Within PET-MAD-S 1.6 (machine-learned potential), Al3Cu2Rh (No. 164) (remark: without LO-TO splitting) is found to have an ω_max(Γ) of 326 cm⁻¹. Within GGA-PBEsol, Mg5Gd (P2/m) is found to have an atomic volume of 24.3 Å³/atom. Within HSE, Na2SrSbF (P4/mmm) is found to have a calculated lowest direct band-gap energy E_dir of 1.656 eV. Ga2InNSb2 (Imm2) was studied in mBEEF, where its E_f equals -0.08 eV/atom. CrMn2Ru (No. 225) (with the lattice vectors of CrMn2Ni) was studied in AM05 (remark: doubtful: a control may not isolate what it is meant to, or may not be quite as described), where its N(E) within ~0.2 eV of EF equals 0.786 states/eV per atom, its mean magnitude of the group velocity on the Fermi surface equals 2.085 10⁵ m/s, its spin polarization around the Fermi energy equals 73.41 % and its largest atomic spin magnetic moment equals 2.913 μB. Within B3PW91, AsBGaN (No. 187) (-0.5% (0001) biaxial strain) is found to have a calculated VBM–CBM gap of 0.87 eV. Within GGA-PBEsol, Cu2Ge2YZr (No. 187) is found to have an atomic volume of 17.2 Å³/atom. Within PBE0, zinc silicon nitride (No. 160) (P = 20 GPa) is found to have a calculated lowest direct band-gap energy E_dir of 3.311 eV. Within GGA-PBEsol, AgLaS3Sr (No. 12) (remark: doubtful) is found to have an average high-frequency dielectric constant of 7.048 and a zero-frequency electronic refractive index (directional average) of 2.655. Within rVV10, Ag7CuS4 (No. 8) is found to have an E_f of -0.04 eV/atom. NiSiTa (No. 189) was studied in GGA-PBEsol, where its elastic tensor component C33 equals 344.8 GPa, its elastic tensor component C44 equals 155.5 GPa, its νH equals 0.275, its longitudinal wave velocity of the polycrystalline aggregate equals 5.908 km/s, its polycrystalline transverse sound velocity equals 3.292 km/s and its Debye temperature from elastic constants equals 461.6 K. B2NP (No. 156) (+1% (10-10) biaxial strain) was studied in PET-OMAD-S (machine-learned potential), where its lowest zone-centre optic mode frequency (negative when imaginary) equals 265.9 cm⁻¹. Within PET-MAD-S 1.6 (machine-learned potential), ordered MgS0.5Se0.25Te0.25 (No. 160) is found to have an elastic tensor component C44 of 16.60 GPa, a νH of 0.326, a longitudinal wave velocity of the polycrystalline aggregate of 5.005 km/s, a polycrystalline transverse sound velocity of 2.542 km/s and a Debye temperature from elastic constants of 286.1 K. Within r²SCAN, 3R beta-CCuNS (No. 160) (uniaxial strain ∥ [11-20]: +2%, transverse dimensions constant) is found to have an average nearest-neighbour interatomic distance of 1.471 angstrom, a shortest S–neighbor distance in the first coordination shell of 1.663 angstrom and a longest S bond length in the first coordination shell of 1.663 angstrom. Within r2SCAN+SOC, Nb4Zr (No. 166) is found to have a N(E) within ~0.2 eV of EF of 1.418 states/eV per atom. Within sX-LDA, Cd2MgSb2 (No. 164) (with the lattice vectors of MgCd2As2) is found to have a calculated VBM–CBM gap of 0.00 eV.